Calculated properties

With DFT (r2SCAN), we obtain for a dilute Cu solute in MgZr2TiC2N2 (R-3m) a heat of solution of Cu of 2.43 eV, a heat of solution of Cu at saturation of 2.57 eV, a change of volume by one atom of Cu of 9.5 Å³ and an excess of the heat at saturation over that from the element of 0.14 eV.
Experiment gives TiFeO3 (ilmenite, R-3) a density of 4.72 g/cm³ (from specific gravity). With r²SCAN+U, we obtain for TiFeO3 (P-1, #2) a density of 4.74 g/cm³ and an energy above competing phases of -15 meV/atom.